Relaxed structures from a DFT study of Al on Hf's site in a stack of amorphous HfO2 and amorphous SiO2 between TiN(001) electrodes with 1.7 more O per nm²

They can include metastable forms and reference structures, such as a clean host or a free molecule. Learned potentials proposed many of the starting structures, and made any amorphous part.

A periodic cell (Hf35N65O122Si24Ti65), relaxed in r2SCAN:
311
Lattice="10.79 0 0 0 10.79 0 -0.2897 2.055 31.5144" pbc="T T T"
N 10.559 1.133 0.001
N 1.418 3.587 -0.003
N 5.53 4.415 0.03
N 0.561 7.721 0.015
N 8.856 9.409 0.042
N 2.237 10.222 0.045
N 6.378 0.29 0.054
N 3.925 1.942 0.06
N 8.051 2.737 0.115
N 9.695 5.272 0.082
Ti 0.997 5.691 0.145
N 7.18 6.877 0.077
N 4.679 8.548 0.068
Ti 4.307 10.625 0.086
Ti 5.954 2.329 0.175
Ti 3.48 4.013 0.152
Ti 5.111 6.489 0.152
Ti 2.64 8.139 0.15
N 8.468 0.687 2.109
Ti 10.542 1.096 2.084
N 1.805 1.514 2.092
Ti 3.854 1.904 2.141
N 5.971 2.338 2.138
Ti 8.103 2.747 2.127
N 10.122 3.174 2.095
Ti 1.365 3.536 2.138
N 3.47 4 2.13
N 7.625 4.824 2.113
Ti 9.66 5.246 2.13
N 0.971 5.664 2.114
Ti 3.047 6.077 2.134
N 5.136 6.497 2.128
Ti 7.239 6.921 2.129
N 9.278 7.331 2.097
Ti 0.512 7.772 2.143
N 2.627 8.163 2.123
N 6.803 8.985 2.1
Ti 8.868 9.41 2.118
N 0.145 9.826 2.08
Ti 2.199 10.272 2.121
N 4.305 10.645 2.128
Ti 6.407 0.263 2.153
Ti 5.59 4.423 2.171
Ti 4.736 8.588 2.161
N 10.531 1.106 4.244
Ti 5.965 2.333 4.23
N 1.388 3.586 4.238
Ti 3.459 4.003 4.233
N 5.55 4.419 4.249
N 9.692 5.251 4.236
Ti 0.987 5.674 4.214
Ti 5.123 6.497 4.225
N 7.213 6.908 4.25
N 0.563 7.75 4.231
Ti 2.635 8.159 4.239
Ti 6.811 8.996 4.238
N 8.871 9.404 4.226
Ti 8.456 0.692 4.303
Ti 1.813 1.514 4.303
N 3.877 1.93 4.269
N 8.041 2.758 4.256
Ti 10.108 3.168 4.289
Ti 7.629 4.827 4.278
N 3.054 6.083 4.256
Ti 9.283 7.326 4.272
N 4.727 8.573 4.25
Ti 0.149 9.829 4.261
N 2.222 10.241 4.266
Ti 4.301 10.653 4.253
N 6.387 11.056 4.253
N 3.457 4.012 6.339
Ti 5.548 4.425 6.324
Ti 9.687 5.257 6.327
N 5.138 6.498 6.334
Ti 0.568 7.753 6.323
N 2.651 8.163 6.343
Ti 4.743 8.57 6.334
Ti 8.881 9.395 6.333
N 8.452 0.686 6.383
Ti 10.531 1.095 6.382
N 1.801 1.522 6.391
Ti 3.874 1.942 6.43
N 5.956 2.34 6.357
Ti 8.021 2.771 6.398
N 10.096 3.176 6.396
Ti 1.363 3.599 6.35
N 7.617 4.834 6.374
N 0.977 5.676 6.355
Ti 3.076 6.088 6.398
Ti 7.197 6.905 6.39
N 9.287 7.325 6.382
N 6.809 8.988 6.395
N 0.154 9.821 6.38
Ti 2.224 10.232 6.417
N 4.305 10.645 6.379
Ti 6.383 11.043 6.353
Ti 8.416 0.652 8.441
Ti 1.753 1.583 8.449
Ti 5.928 2.353 8.44
Ti 10.102 3.237 8.444
Ti 3.442 4.036 8.387
N 5.523 4.426 8.378
N 9.696 5.249 8.421
Ti 5.161 6.511 8.407
N 0.576 7.75 8.431
Ti 2.664 8.14 8.411
N 4.768 8.584 8.407
N 8.889 9.395 8.413
Ti 4.377 10.578 8.395
N 1.35 3.631 8.463
Ti 7.603 4.798 8.455
Ti 0.928 5.702 8.451
N 3.072 6.083 8.543
N 7.226 6.91 8.548
Ti 9.34 7.314 8.471
Ti 6.843 9.044 8.543
Ti 0.113 9.755 8.459
N 6.369 11.052 8.478
N 10.527 1.104 8.571
N 3.853 1.926 8.566
N 8.013 2.757 8.613
N 2.266 10.224 8.708
O 2.909 8.06 10.429
O 8.501 0.71 10.493
O 5.834 2.483 10.5
O 7.573 4.791 10.503
O 5.195 6.46 10.525
O 0.175 9.871 10.465
O 1.663 1.909 10.588
O 3.121 4.024 10.6
O 1.031 5.832 10.557
O 9.236 7.147 10.551
O 7.147 8.93 10.608
Hf 3.858 2.104 10.711
O 10.07 3.063 10.667
Hf 3.267 6.112 10.727
Hf 7.182 6.822 10.744
Hf 7.782 2.801 10.925
Hf 10.588 1 11.03
Hf 2.174 9.788 10.959
O 3.971 10.838 11.204
Hf 0.993 3.966 11.375
Hf 7.912 10.177 12.036
Hf 10.476 7.145 12.062
O 1.406 8.188 12.402
O 1.312 11.029 12.426
O 6.83 1.17 12.532
O 10.494 5.119 12.62
O 9.48 1.144 12.71
O 2.613 5.543 12.658
O 3.827 2.089 12.806
O 8.009 3.528 12.843
O 7.135 6.696 12.838
O 9.391 8.909 12.768
O 6.147 9.525 12.946
O 5.039 4.431 13.077
Hf 4.941 11.153 13.204
O 1.395 3.112 13.327
O 4.199 7.724 13.685
Hf 6.771 4.85 13.767
Hf 3.326 3.916 13.928
Hf 2.36 7.234 13.877
Hf 1.824 1.069 14.121
Hf 8.12 1.818 14.088
O 10.375 7.073 14.208
Hf 6.112 7.94 14.21
O 3.335 10.428 14.301
O 8.208 10.492 14.423
Hf 10.514 4.904 14.627
Hf 9.771 9.103 14.805
O 1.692 5.562 15.038
O 5.793 11.664 15
O 9.712 3.041 15.125
O 6.715 3.258 15.123
O 0.252 11.032 15.113
O 3.218 2.195 15.188
O 5.988 6.169 15.165
O 8.472 5.285 15.415
O 1.702 8.507 15.375
O 7.967 8.224 15.472
O 4.187 4.273 15.767
O 5.435 9.152 15.784
O 8.169 1.532 16.195
Hf 3.463 9.346 16.217
Hf 4.958 2.318 16.287
Hf 7.069 10.412 16.295
O 3.433 7.107 16.414
Hf 10.207 1.303 16.709
Hf 8.107 3.62 16.706
O 10.605 5.447 16.737
O 10.273 8.023 16.68
Hf 4.928 5.768 16.834
Hf 1.329 6.893 16.786
Hf 8.592 6.791 16.922
O 1.049 2.685 17.008
O 9.156 10.239 16.977
O 3.059 11.078 17.009
O 6.171 3.866 17.515
O 6.613 6.848 17.591
O 6.093 11.701 17.59
O 9.54 2.817 17.934
O 6.921 9.367 18.139
O 4.069 2.587 18.158
O 8.512 5.074 18.166
O 1.446 8.519 18.171
O 0.468 11.147 18.205
Hf 2.248 1.656 18.268
Hf 0.239 4.122 18.382
Hf 10.276 9.286 18.415
O 1.592 5.788 18.484
O 4.065 9.017 18.513
O 4.4 6.19 18.719
O 9.103 7.484 18.945
Hf 5.668 7.905 19.038
Hf 5.834 3.005 19.337
O 1.772 3.385 19.425
Hf 6.982 10.936 19.419
O 7.508 2.024 19.455
Hf 2.476 9.058 19.796
Hf 2.849 5.457 20.026
O 8.97 10.273 19.96
O 2.627 11.276 20.021
Hf 8.491 5.866 20.078
O 5.226 11.935 20.149
O 10.205 4.724 20.432
O 0.416 9.244 20.404
O 7.055 4.327 20.519
O 4.601 4.407 20.569
O 6.269 6.662 20.566
O 2.991 7.401 20.603
O 6.254 9.323 20.639
Si 3.877 11.636 20.986
Si 5.876 5.224 21.221
Si 9.986 9.978 21.218
O 1.706 5.156 21.631
O 4.096 10.167 21.688
Si 0.284 4.484 21.887
O 10.56 11.277 21.944
O 3.745 2.091 22.004
O 8.393 6.226 21.998
Si 5.653 9.745 22.076
O 0.404 2.913 22.252
O 9.277 9.026 22.316
O 6.472 11.077 22.534
O 5.714 5.167 22.815
Si 0.428 1.505 23.004
O 10.302 5.084 23.183
O 5.636 8.672 23.266
O 1.952 11.84 23.366
O 6.508 2.757 23.481
Si 8.896 5.838 23.471
Si 3.336 1.845 23.581
O 0.646 8.432 23.64
Si 9.816 8.592 23.797
Si 6.191 12.008 23.86
Si 6.362 4.287 24.031
O 3.187 9.161 24.068
O 4.598 11.813 24.197
O 7.828 4.919 24.29
O 9.137 7.219 24.28
O 10.463 12.164 24.427
O 3.137 3.145 24.508
Si 4.611 8.521 24.51
O 4.327 6.967 24.842
Si 1.753 8.857 24.75
O 9.536 9.751 24.882
O 7.089 11.475 25.051
O 5.372 4.249 25.32
O 1.232 10.191 25.48
Si 10.554 10.888 25.453
Si 3.84 3.901 25.78
O 1.954 7.643 25.809
O 5.139 9.165 25.898
O 2.954 5.211 26.108
Si 3.284 6.764 26.092
Si 7.152 11.573 26.677
O 10.247 11.35 26.937
O 7.859 2.201 26.976
O 3.787 3.115 27.179
O 7.863 10.201 27.159
O 5.617 11.71 27.194
O 4.003 7.351 27.433
Si 4.917 8.705 27.465
O 8.206 4.807 27.595
O 8.668 7.496 27.619
O 1.701 12.449 27.632
O 10.176 3.011 27.822
Si 8.576 3.263 27.979
Si 0.119 12.367 28.018
Si 7.907 8.879 28.123
O 6.319 8.465 28.186
O 4.161 9.879 28.313
Si 2.834 2.545 28.375
Si 8.532 6.119 28.531
Si 4.995 11.266 28.622
O 3.921 12.38 29.22
O 2.093 3.517 29.407
O 9.798 5.64 29.446
O 8.093 2.915 29.478
O 8.674 9.289 29.48
O -0.083 11.808 29.496
O 7.338 6.493 29.567
O 6.237 11.06 29.59
Ti 8.143 2.77 31.295
Ti 1.609 3.578 31.271
Ti 9.887 5.27 31.27
Ti 8.951 9.353 31.291
Ti -0.138 11.849 31.339
Ti 7.286 6.846 31.373
Ti 6.5 11.063 31.449
N 2.764 8.133 31.5

A periodic cell (AlHf34N65O122Si24Ti65), relaxed in HSE06:
311
Lattice="10.79 0 0 0 10.79 0 -0.2897 2.055 31.5144" pbc="T T T"
N 10.563 1.165 0.045
N 1.43 3.606 0.044
N 6.374 0.319 0.08
N 3.917 1.974 0.079
N 5.537 4.459 0.067
N 9.698 5.314 0.129
N 7.189 6.889 0.143
N 0.562 7.759 0.064
N 4.67 8.582 0.118
N 8.866 9.445 0.074
N 2.25 10.272 0.104
Ti 4.323 10.648 0.131
Ti 5.95 2.336 0.224
N 8.057 2.784 0.153
Ti 3.471 4.069 0.193
Ti 1.035 5.738 0.195
Ti 5.066 6.531 0.197
Ti 2.635 8.156 0.196
N 8.466 0.726 2.136
Ti 10.561 1.118 2.124
N 1.81 1.555 2.12
Ti 8.116 2.783 2.14
N 10.126 3.213 2.105
N 7.631 4.85 2.131
N 0.971 5.699 2.141
Ti 3.061 6.102 2.123
Ti 7.24 6.943 2.138
N 9.287 7.372 2.116
N 2.626 8.202 2.144
N 6.805 9.026 2.106
N 0.144 9.86 2.087
N 4.316 10.68 2.149
Ti 6.408 0.324 2.182
Ti 3.854 1.946 2.155
N 5.976 2.378 2.166
Ti 1.361 3.54 2.181
N 3.474 4.034 2.156
Ti 5.623 4.465 2.209
Ti 9.63 5.295 2.167
N 5.142 6.534 2.157
Ti 0.512 7.834 2.194
Ti 4.76 8.619 2.202
Ti 8.856 9.434 2.166
Ti 2.199 10.339 2.159
N 10.534 1.151 4.249
Ti 5.958 2.336 4.209
N 1.4 3.624 4.238
Ti 3.459 4.069 4.239
N 9.699 5.281 4.234
Ti 1.026 5.734 4.22
Ti 5.09 6.555 4.229
N 0.557 7.792 4.23
Ti 6.835 9.066 4.229
N 8.879 9.444 4.235
N 6.394 0.296 4.261
Ti 8.411 0.755 4.345
Ti 1.854 1.557 4.333
N 3.877 1.972 4.279
N 8.047 2.803 4.255
Ti 10.12 3.227 4.3
N 5.544 4.46 4.258
Ti 7.615 4.835 4.308
N 3.066 6.127 4.27
N 7.22 6.945 4.25
Ti 9.314 7.331 4.307
Ti 2.613 8.171 4.261
N 4.727 8.613 4.258
Ti 0.124 9.854 4.255
N 2.226 10.283 4.263
Ti 4.353 10.692 4.275
Ti 1.35 3.606 6.319
N 3.464 4.058 6.329
Ti 5.581 4.493 6.3
Ti 9.66 5.312 6.293
N 5.14 6.541 6.319
Ti 0.586 7.828 6.28
N 2.661 8.208 6.347
Ti 4.761 8.594 6.308
Ti 8.874 9.418 6.31
Ti 6.386 11.08 6.339
N 8.462 0.722 6.379
Ti 10.564 1.118 6.359
N 1.808 1.574 6.388
Ti 3.86 2.01 6.437
N 5.964 2.378 6.354
Ti 8.035 2.817 6.399
N 10.096 3.219 6.402
N 7.627 4.878 6.379
N 0.983 5.723 6.351
Ti 3.13 6.112 6.42
Ti 7.166 6.938 6.394
N 9.29 7.366 6.393
N 6.817 9.035 6.405
N 0.155 9.86 6.399
Ti 2.221 10.317 6.367
N 4.308 10.688 6.372
N 5.524 4.471 8.35
Ti 8.398 0.722 8.417
Ti 1.785 1.599 8.422
Ti 5.918 2.367 8.426
Ti 10.135 3.308 8.418
N 1.36 3.672 8.434
Ti 3.444 4.091 8.371
Ti 7.602 4.799 8.428
N 9.702 5.284 8.4
Ti 0.948 5.763 8.418
Ti 5.152 6.579 8.384
N 0.58 7.818 8.404
Ti 2.627 8.208 8.393
N 4.781 8.634 8.374
N 8.905 9.441 8.393
Ti 4.409 10.623 8.354
N 10.55 1.145 8.513
N 3.075 6.146 8.526
N 7.232 6.953 8.521
Ti 9.371 7.331 8.452
Ti 0.083 9.803 8.46
N 6.377 11.095 8.469
N 3.861 1.971 8.554
N 8.027 2.799 8.586
Ti 6.863 9.12 8.589
N 2.275 10.279 8.625
O 5.851 2.504 10.445
O 7.575 4.824 10.442
O 2.898 8.139 10.373
O 8.528 0.749 10.468
O 1.026 5.942 10.482
O 5.203 6.518 10.481
O 9.231 7.217 10.497
O 0.229 9.961 10.451
O 1.7 1.9 10.557
O 10.088 3.084 10.632
O 3.12 4.087 10.551
O 7.131 8.968 10.557
Hf 3.85 2.161 10.722
Hf 3.273 6.183 10.712
Hf 7.192 6.833 10.733
Hf 7.794 2.814 10.879
Hf 10.63 1.064 11.1
Hf 2.174 9.844 11.068
O 3.971 10.875 11.195
Hf 0.948 4.119 11.363
Hf 10.485 7.248 12.032
Hf 7.901 10.218 12.053
O 1.449 8.271 12.387
O 6.797 1.147 12.537
O 10.352 5.251 12.507
O 1.361 11.108 12.532
O 2.541 5.604 12.562
O 9.443 1.102 12.692
O 3.977 2.169 12.75
O 7.99 3.518 12.763
O 7.113 6.681 12.809
O 9.372 8.914 12.753
O 6.137 9.513 12.948
O 4.933 4.506 13.164
Hf 4.898 11.143 13.196
O 1.201 3.484 13.28
O 4.219 7.652 13.612
Hf 6.727 4.807 13.742
Hf 3.213 3.789 13.927
Hf 2.369 7.225 13.854
Hf 8.11 1.83 14.071
O 10.543 7.125 14.16
Hf 6.093 7.896 14.188
Al 1.866 11.349 14.216
O 3.339 10.278 14.308
O 8.18 10.482 14.398
Hf 10.623 4.789 14.492
Hf 9.781 9.084 14.81
O 2.814 1.962 14.943
O 6.84 3.252 15.032
O 1.779 5.525 14.989
O 5.683 11.642 15.025
O 9.749 2.966 15.073
O 0.341 10.872 15.087
O 5.953 6.107 15.172
O 8.498 5.247 15.383
O 7.971 8.176 15.438
O 1.789 8.444 15.432
O 4.111 3.942 15.8
O 5.435 9.093 15.785
O 8.172 1.478 16.159
Hf 4.461 1.897 16.335
Hf 3.498 9.244 16.294
Hf 7.06 10.396 16.275
O 3.484 7.002 16.408
Hf 10.263 1.263 16.596
O -0.109 5.341 16.614
Hf 8.076 3.549 16.664
Hf 1.363 6.799 16.747
O 10.283 7.941 16.653
Hf 4.94 5.545 16.802
Hf 8.6 6.715 16.848
O 9.191 10.182 16.896
O 3.185 11.159 16.991
O 1.045 2.647 17.053
O 6.214 3.874 17.543
O 6.638 6.719 17.591
O 6.025 11.634 17.587
O 9.521 2.705 17.871
O 8.684 5.004 18.137
O 6.92 9.311 18.109
O 3.969 2.551 18.243
O 1.438 8.452 18.156
O 0.484 11.084 18.158
Hf 0.125 4.094 18.327
Hf 2.112 1.642 18.426
Hf 10.255 9.212 18.377
O 1.577 5.7 18.458
O 4.042 8.959 18.473
O 4.397 6.099 18.66
O 9.095 7.447 18.916
Hf 5.657 7.802 18.975
Hf 5.823 2.933 19.28
O 7.485 1.939 19.437
Hf 6.956 10.862 19.411
O 1.625 3.302 19.479
Hf 2.448 8.973 19.784
O 8.973 10.22 19.945
Hf 2.826 5.385 20
Hf 8.473 5.83 20.04
O 2.63 11.167 20.066
O 5.219 11.86 20.16
O 10.174 4.7 20.431
O 0.41 9.193 20.377
O 4.586 4.345 20.538
O 7.042 4.28 20.459
O 6.243 6.605 20.531
O 2.992 7.319 20.565
O 6.241 9.258 20.639
Si 3.891 11.555 21.012
Si 5.863 5.157 21.177
Si 9.998 9.949 21.197
O 1.691 5.101 21.608
O 4.115 10.108 21.735
Si 0.26 4.45 21.866
O -0.187 11.248 21.902
O 3.738 2.026 22.006
O 8.373 6.204 21.96
Si 5.672 9.684 22.088
O 0.357 2.889 22.277
O 9.312 9.026 22.332
O 6.487 11.01 22.573
O 5.71 5.095 22.772
Si 0.418 12.261 23
O 10.29 5.082 23.155
O 5.645 8.622 23.29
Si 8.88 5.822 23.43
O 1.941 11.838 23.393
O 6.522 2.709 23.482
Si 3.338 1.818 23.587
O 0.652 8.385 23.682
Si 9.824 8.564 23.81
Si 6.197 11.968 23.875
Si 6.362 4.245 24.002
O 3.189 9.119 24.099
O 4.602 11.794 24.207
O 7.819 4.898 24.254
O 9.115 7.195 24.253
O 10.44 12.092 24.412
O 3.149 3.121 24.513
Si 4.619 8.489 24.531
Si 1.758 8.817 24.784
O 4.342 6.94 24.875
O 9.547 9.698 24.924
O 7.086 11.475 25.094
O 5.38 4.219 25.299
O 1.238 10.155 25.505
Si -0.23 10.849 25.47
Si 3.854 3.877 25.779
O 1.971 7.615 25.852
O 5.14 9.145 25.917
O 2.979 5.188 26.13
Si 3.304 6.741 26.124
Si 7.16 11.577 26.715
O 10.272 11.349 26.949
O 7.853 2.208 27.032
O 3.795 3.095 27.184
O 7.886 10.217 27.212
O 5.631 11.695 27.242
O 4.025 7.334 27.461
Si 4.931 8.693 27.482
O 8.232 4.821 27.655
O 8.7 7.51 27.681
O 1.703 12.453 27.669
O 10.174 3 27.858
Si 8.581 3.27 28.024
Si 0.124 12.361 28.045
O 6.339 8.466 28.194
Si 7.921 8.889 28.163
O 4.179 9.86 28.342
Si 2.848 2.543 28.391
Si 8.555 6.133 28.586
Si 4.998 11.252 28.659
O 3.922 12.372 29.24
O 2.118 3.519 29.432
O 8.101 2.942 29.528
O 9.808 5.664 29.519
O 8.666 9.299 29.536
O -0.071 11.822 29.537
O 7.353 6.516 29.612
O 6.221 11.059 29.652
Ti 8.141 2.806 31.332
Ti 1.663 3.612 31.279
Ti 9.904 5.301 31.331
Ti 8.98 9.363 31.326
Ti 7.268 6.862 31.395
Ti -0.173 11.887 31.369
N 2.771 8.172 31.484
Ti 6.522 11.141 31.488

A periodic cell (AlHf34N65O122Si24Ti65), relaxed in HSE06:
311
Lattice="10.79 0 0 0 10.79 0 -0.2897 2.055 31.5144" pbc="T T T"
N 10.564 1.217 0.038
N 1.427 3.652 0.03
N 6.377 0.361 0.071
N 3.916 2.023 0.064
N 8.047 2.821 0.148
N 5.533 4.504 0.056
N 9.699 5.354 0.118
N 7.189 6.934 0.137
N 0.56 7.805 0.056
N 4.67 8.621 0.112
N 8.857 9.485 0.067
N 2.245 10.314 0.082
Ti 4.318 10.696 0.135
Ti 5.948 2.382 0.212
Ti 3.467 4.107 0.183
Ti 1.029 5.794 0.187
Ti 5.062 6.579 0.19
Ti 2.636 8.207 0.185
N 8.465 0.773 2.124
Ti 10.558 1.17 2.105
N 1.809 1.602 2.1
Ti 3.84 2 2.141
Ti 8.128 2.829 2.132
N 10.123 3.262 2.095
N 3.472 4.083 2.145
N 7.629 4.896 2.12
N 0.968 5.749 2.131
Ti 3.062 6.149 2.117
N 5.14 6.58 2.15
Ti 7.232 6.994 2.129
N 9.284 7.418 2.11
N 2.623 8.25 2.13
N 6.803 9.074 2.097
N 0.14 9.907 2.072
N 4.316 10.729 2.136
Ti 6.405 0.369 2.178
N 5.973 2.426 2.154
Ti 1.358 3.589 2.174
Ti 5.621 4.517 2.199
Ti 9.625 5.342 2.158
Ti 0.507 7.874 2.187
Ti 4.768 8.662 2.196
Ti 8.847 9.479 2.159
Ti 2.201 10.39 2.153
N 10.534 1.202 4.236
Ti 5.958 2.393 4.21
N 8.046 2.854 4.244
N 1.396 3.682 4.229
Ti 3.456 4.114 4.221
N 5.54 4.513 4.25
N 9.697 5.335 4.225
Ti 1.019 5.799 4.205
Ti 5.086 6.602 4.213
N 7.214 6.998 4.245
N 0.555 7.845 4.221
N 4.722 8.668 4.249
Ti 6.829 9.109 4.229
N 8.879 9.496 4.233
Ti 0.123 9.89 4.218
N 2.224 10.331 4.239
Ti 4.345 10.758 4.221
N 6.392 0.347 4.252
Ti 8.418 0.812 4.34
Ti 1.843 1.607 4.31
N 3.875 2.027 4.261
Ti 10.118 3.292 4.292
Ti 7.614 4.889 4.297
N 3.062 6.183 4.266
Ti 9.312 7.377 4.306
Ti 2.612 8.23 4.254
N 5.966 2.438 6.337
Ti 1.351 3.664 6.302
N 3.462 4.117 6.312
Ti 5.572 4.56 6.291
Ti 9.664 5.365 6.285
N 0.978 5.784 6.346
N 5.135 6.603 6.314
Ti 0.588 7.891 6.271
N 2.659 8.27 6.342
Ti 4.751 8.65 6.294
Ti 8.872 9.475 6.311
Ti 2.209 10.389 6.312
Ti 6.415 11.134 6.32
N 8.461 0.776 6.368
Ti 10.542 1.169 6.354
N 1.805 1.636 6.366
Ti 3.872 2.083 6.425
Ti 8.03 2.868 6.396
N 10.094 3.275 6.395
N 7.624 4.933 6.37
Ti 3.126 6.161 6.421
Ti 7.156 6.997 6.395
N 9.285 7.421 6.388
N 6.813 9.089 6.404
N 0.155 9.916 6.388
N 4.313 10.753 6.364
N 5.518 4.537 8.342
Ti 8.406 0.763 8.401
Ti 1.797 1.633 8.386
Ti 5.914 2.415 8.408
Ti 10.142 3.381 8.408
N 1.356 3.748 8.414
Ti 3.437 4.157 8.361
Ti 7.595 4.863 8.414
N 9.699 5.341 8.394
Ti 0.94 5.834 8.409
Ti 5.132 6.632 8.387
Ti 9.368 7.399 8.44
N 0.581 7.878 8.402
Ti 2.625 8.328 8.395
N 4.766 8.702 8.373
N 8.919 9.495 8.391
N 2.265 10.361 8.419
Ti 4.387 10.698 8.355
N 10.557 1.192 8.527
N 3.853 2.037 8.519
N 3.061 6.225 8.533
N 7.221 7.005 8.522
Ti 0.131 9.846 8.481
N 6.37 11.151 8.451
N 8.031 2.853 8.574
Ti 6.83 9.173 8.56
O 8.516 0.766 10.436
O 5.857 2.559 10.435
O 7.567 4.873 10.442
O 2.834 8.261 10.393
O 3.139 4.182 10.526
O 0.992 5.977 10.508
O 5.174 6.589 10.491
O 9.218 7.25 10.504
O 7.122 9.008 10.549
O 0.437 10.01 10.455
O 1.684 2.061 10.554
O 10.079 3.142 10.618
Hf 3.848 2.24 10.661
Hf 3.234 6.29 10.705
Hf 7.167 6.877 10.717
Hf 7.805 2.867 10.835
Hf 10.622 1.1 11.002
O 3.98 10.951 11.058
Hf 0.999 4.113 11.348
Hf 2.244 9.86 11.494
Hf 10.464 7.18 12.023
Hf 7.906 10.224 12.03
O 6.784 1.14 12.514
O 10.335 5.214 12.524
O 1.398 8.222 12.491
O 1.154 11.324 12.506
O 9.392 1.078 12.635
O 2.519 5.598 12.567
O 3.975 2.215 12.703
O 9.371 8.89 12.746
O 7.983 3.516 12.759
O 7.098 6.681 12.827
O 6.125 9.5 12.953
Hf 4.896 11.167 13.088
O 4.937 4.522 13.201
O 1.22 3.494 13.315
O 4.229 7.563 13.54
O 3.117 10.204 13.537
Hf 6.742 4.801 13.755
Hf 3.243 3.745 13.913
Hf 2.389 7.194 13.895
Hf 8.127 1.81 14.025
Al 1.804 11.337 14.133
O 10.508 7.09 14.205
Hf 6.046 7.877 14.176
O 8.163 10.446 14.39
Hf 10.642 4.75 14.481
Hf 9.74 9.034 14.781
O 2.862 1.804 14.905
O 6.826 3.203 15.023
O 1.785 5.52 15.027
O 5.587 11.519 14.993
O 9.753 2.924 15.071
O 0.334 10.791 15.07
O 5.933 6.085 15.208
O 8.479 5.2 15.396
O 7.946 8.158 15.486
O 1.926 8.418 15.508
O 4.101 3.85 15.813
O 5.32 9.039 15.823
O 8.159 1.422 16.126
Hf 4.452 1.797 16.319
Hf 7.04 10.329 16.25
O 3.497 6.875 16.541
Hf 10.249 1.195 16.579
Hf 8.077 3.485 16.645
O -0.115 5.289 16.622
O 10.324 7.908 16.685
Hf 3.502 9.052 16.663
Hf 4.972 5.442 16.831
Hf 1.364 6.727 16.77
Hf 8.63 6.658 16.861
O 9.169 10.143 16.935
O 1.051 2.572 17.045
O 3.185 11.047 16.987
O 6.229 3.792 17.558
O 6.681 6.611 17.628
O 6.026 11.56 17.57
O 9.52 2.627 17.859
O 8.717 4.926 18.143
O 6.9 9.224 18.101
O 3.972 2.453 18.249
O 1.555 8.447 18.178
O 0.479 11.022 18.156
Hf 0.117 4.024 18.319
Hf 2.113 1.57 18.427
Hf 10.289 9.173 18.376
O 1.565 5.644 18.482
O 4.447 6.006 18.72
O 4.091 8.858 18.652
O 9.111 7.374 18.927
Hf 5.731 7.678 19.031
Hf 5.836 2.833 19.282
O 7.495 1.839 19.437
Hf 6.97 10.763 19.403
O 1.64 3.239 19.469
Hf 2.442 8.867 19.933
Hf 2.83 5.258 20.01
Hf 8.497 5.745 20.049
O 8.986 10.13 19.952
O 2.617 11.092 20.074
O 5.225 11.753 20.149
O 10.194 4.615 20.435
O 0.404 9.079 20.403
O 7.064 4.184 20.463
O 4.606 4.234 20.557
O 6.289 6.508 20.577
O 2.953 7.179 20.633
O 6.292 9.17 20.666
Si 3.895 11.464 21.003
Si 5.883 5.05 21.191
Si 9.989 9.85 21.217
O 1.714 4.97 21.627
O 4.112 9.99 21.695
Si 0.268 4.353 21.875
O -0.163 11.139 21.907
O 3.748 1.925 22.006
O 8.42 6.119 21.967
Si 5.68 9.605 22.094
O 0.333 2.786 22.259
O 9.293 8.948 22.358
O 6.458 10.95 22.578
O 5.725 5.03 22.783
Si 0.411 12.172 23.005
O 10.316 4.988 23.172
O 5.642 8.56 23.305
Si 8.907 5.735 23.444
O 1.938 11.782 23.41
O 6.503 2.648 23.475
Si 3.337 1.759 23.592
O 0.65 8.333 23.689
Si 9.821 8.489 23.837
Si 6.182 11.909 23.883
Si 6.372 4.179 24.014
O 3.181 9.065 24.096
O 4.59 11.728 24.221
O 7.838 4.812 24.256
O 9.135 7.107 24.27
O 10.416 12.008 24.404
O 3.163 3.082 24.493
Si 4.612 8.446 24.546
Si 1.754 8.767 24.796
O 4.346 6.898 24.895
O 9.541 9.618 24.953
O 7.086 11.442 25.097
O 5.388 4.17 25.306
O 1.228 10.102 25.517
Si 10.545 10.787 25.488
Si 3.856 3.835 25.772
O 1.971 7.568 25.863
O 5.12 9.119 25.924
O 2.983 5.147 26.127
Si 3.307 6.7 26.143
Si 7.145 11.57 26.721
O 7.824 2.211 27.028
O 10.265 11.321 26.954
O 3.79 3.055 27.171
O 7.879 10.217 27.213
O 5.611 11.673 27.23
O 4.023 7.308 27.476
Si 4.921 8.676 27.496
O 8.226 4.831 27.643
O 8.695 7.518 27.67
O 1.684 12.448 27.66
O 10.155 2.992 27.818
Si 8.567 3.277 28.011
Si 0.105 12.358 28.038
O 6.335 8.466 28.197
Si 7.917 8.891 28.166
Si 2.833 2.531 28.385
O 4.17 9.845 28.353
Si 8.552 6.142 28.579
Si 4.984 11.245 28.658
O 3.903 12.36 29.232
O 2.119 3.528 29.414
O 8.1 2.965 29.519
O 9.811 5.685 29.504
O 8.666 9.314 29.528
O -0.09 11.846 29.535
O 7.355 6.534 29.606
O 6.216 11.079 29.642
Ti 8.134 2.849 31.328
Ti 1.658 3.637 31.264
Ti 9.918 5.35 31.323
Ti 8.972 9.403 31.319
Ti 7.266 6.9 31.391
Ti -0.169 11.911 31.376
N 2.768 8.219 31.477
Ti 6.521 11.186 31.481
